| compound | symmetry | theory | remark | formation energy [eV/atom] |
|---|---|---|---|---|
| trigonal MgCd3SeTe3 | P3m1 | r²SCAN-L | doubtful: it includes the strain energy of another functional's geometry | -0.68 |
| BeCu2I4 | I-42m | DFT (PBEsol) | - | -0.49 |